DFT results

HSE06 gives B on Se's site in Zn4SeS3 (space group P-43m) (an ordered alloy) a d_min(B–Zn), q = -1 of 2.10 angstrom, an off-center distance of the B dopant, charge state -1 of 0.00 angstrom, a d_min(B–Zn), q = -2 of 2.03 angstrom and an off-center distance of the B dopant, charge state -2 of 0.01 angstrom.